* amorphous In-Zn mixed oxide with a molar In-to-Zn ratio of 2:1, Zn atom (neighbours O at 1.92, 1.93, 1.93 and 2.25 Å; nearest metal In at 3.23 Å; 2.86 Å from the defect) at interstitial H (charge +1; as a hydroxyl; nearest metals In at 2.5 Å, In at 2.6 Å, Zn at 2.7 Å, In at 2.8 Å and Zn at 2.9 Å): DFT (r2SCAN) (remark: not checked against measurements; a learned potential made the glass; without the cell's charged background, about 0.2 eV higher per unit of positive charge; with the core hole its sign may differ) initial-state zinc 1s core-electron binding energy minus its mean value in the film without defects 0.15 eV, change in the atom's initial-state Zn 1s binding energy on introducing the defect 0.30 eV
* α-quartz SiO2, nearest-neighbor Hf_Si–Cu_i pair, lowest-energy configuration for each charge state: hybrid DFT (HSE06) (remark: not checked against measurements) Ω_rel for q = +1 with EF at the valence-band maximum 27.8 Å^3, charge-state +1 relaxation volume, Fermi level pinned to the conduction band edge 44.7 Å^3, linear strain dependence of the formation energy under in-plane biaxial tension on (001), defect charge +1, Fermi level pinned at the valence band edge -115 meV/%, rate of change of the formation energy with uniaxial-stress tensile strain along [100], q = +1, Fermi energy at the valence band edge, lowest value over orientations -85 meV/%, max ∂E_form/∂ε for [100] uniaxial stress, tension positive, maximum taken over orientations, charge state q = +1, εF = VBM 2 meV/%
* transition state of the gas-phase ligand exchange Al(CH3CH(CH3)O)(CH3)2 + SiCl(CH3)3 → Al(CH3CH(CH3)O)(CH3)Cl + Si(CH3)4, along the singlet reaction coordinate: ωB97X-D3(BJ) d(Al–C) of the breaking bond 2.02 Å, order of the breaking aluminum-carbon bond from Mayer analysis 0.79, d(Si–Cl) of the breaking bond 2.54 Å, order of the breaking silicon-chlorine bond from Mayer analysis 0.45, r_Al–Cl (forming bond) 2.25 Å, Mayer bond order of the incipient Al···Cl bond 0.70
* HfO2(-111) (monoclinic, hydroxylated, terminal OH 2.3/nm², bridging OH 2.3/nm²), band of the bend of OH bonded to two Hf (the 6th highest in wavenumber of 7 such; 2 modes per cell) at the reacting site before the step O-H* + O-Hf(OH)3* → (O)2Hf(OH)2* + H2O (earlier: HfCl4 binds at O-H and loses Cl as HCl, then H2O replaces the grafted group's Cl with OH, releasing HCl (three times)), cell area 1.3 nm²: DFT (PBEsol) (remark: not checked against measurements) IR intensity per cell from the dynamic dipole normal to the surface 59 km/mol
* subsurface interstitial F under the Si/Ti-terminated TiSi(210) surface, axes b < c < a, the most weakly bound atom of an adsorbed layer of 10.3 F atoms/nm² (10 per cell), with the others left on the surface, most stable site 2.15 to 4.3 Å deep: rev-vdW-DF2 largest F-induced displacement of a host atom (all F atoms in the cell combined) 0.64 Å, elastic energy stored in the cell's host lattice by all its fluorine atoms 3.20 eV
* polar o-phase of Hf0.5Zr0.5O2 (Pca2_1) with Si substituting 6.25% of the cations and 1.56% of the O sites left vacant without charge compensation, stress-free cell, one SQS of composition Hf15Zr15Si2O63, uniform +P to -P reversal, polar ↔ spacer layers: r2SCAN+rVV10 (remark: not checked against measurements) ferroelectric switching energy barrier 28.0 meV per formula unit, total energy change on polarization reversal with the dopant configuration frozen 8.4 meV per formula unit, spontaneous polarisation along c, taken as half the switched charge 38.2 μC cm⁻²
* amorphous Ga-Zn oxide (Ga:Zn = 1:2), Ga atom (bonded to 4 O; 3.52 Å from the defect) at an O vacancy (charge 0; the missing O was bonded to 1 Ga and 3 Zn; nearest metals Zn at 1.7 Å, Zn at 1.8 Å, Zn at 1.9 Å, Ga at 3.0 Å and Zn at 3.2 Å): DFT (r2SCAN) (remark: such values missed their lab check; a learned potential made the glass; includes a lasting rearrangement of the glass) ⁷¹Ga quadrupolar coupling constant C_Q 10.8 MHz, EFG asymmetry parameter η 0.40
* tetragonal (P42/nmc) ZrO2 with Ge on 3.12% of the cation sites and Ce on 3.12% of the cation sites, stress-free, one quasi-random Zr30GeCeO64 cell: DFT (PBEsol) (remark: the same calculation in r2SCAN+rVV10 missed its lab check) total energy difference with respect to the polar Pca2_1 polymorph -7.9 meV per formula unit